When the gas-phase dissociation c-C4F7 → C4F6 (SMILES FC1(F)[C]C(F)(F)C1(F)F) + F (parent molecule: heptafluorocyclobutyl radical) is calculated with r2SCAN-D4//ωB97X-D3(BJ) (remark: not checked against measurements), the ΔE_diss(0 K) is 5.18 eV.

When the gas-phase dissociative electron attachment e⁻ + In(CF3)2 → In(CF3)⁻ + CF3 is calculated with ωB97M-V//ωB97X-D3(BJ) (remark: not checked against measurements), the reaction threshold energy from thermochemistry at 0 K is 0.16 eV.

We ran HSE06 on a pair made of an O interstitial and an O interstitial in corundum (Al2O3) (charge -1, spin 1/2, about C1 symmetry, nucleus: O with 4 Al at 1.83 to 1.99 Å, 2.29 Å from the atom with the most spin) (remark: this charge is never the stable one) and found that its p-projected spin magnetization within the atom's PAW sphere is 0.014 electrons.

When the gas-phase reaction SiH3N(C(CH3)(NCH3))(CH3) → SiH3NC(CH3)(NCH3) + CH3 is calculated with RPBE//PBE0-D3(BJ) (remark: not checked against measurements; a species has a lower, rearranged form), the enthalpy of reaction at 298 K is 288.7 kJ/mol.